| compound | symmetry | case | theory | calculated widest gap near the Fermi level [eV] | calculated gap between filled and empty levels [eV] |
|---|---|---|---|---|---|
| Cu2WP2Cl2 | - | sheet | PBEsol0 | 2.280 | 2.280 |
| Mg2Ga3AlO8 | Cm | - | HSE06@PBE | 4.336 | 4.336 |
| Sc₂YN₃ | I4/mmm | - | r2SCAN meta-GGA | 0.396 | 0.396 |
| Hf2SnSiO8 | I-4m2 | neutral Hf vacancy (4-fold site), 24-atom cell | DFT (PBEsol) | 2.698 | 0.000 |